Simulation summary

formula	space group	system	functional	mean electron mass [electron masses]	measured
InSbF6	C2/m	-1.5% uniaxial strain along [100]	r²SCAN	0.62	-
8H-silicon carbide	No. 186	(11-20) biaxial strain, ε = -0.8%	HSE06	0.37	unstrained SiC (phase not stated): electron mass = 0.6 m_e
ZnMgCd6S6Se2	No. 42	+3.6% biaxial strain parallel to (010), zero out-of-plane strain	r²SCAN	0.15	-
Sn2BiNaO6	No. 35	-	BLYP	0.29	-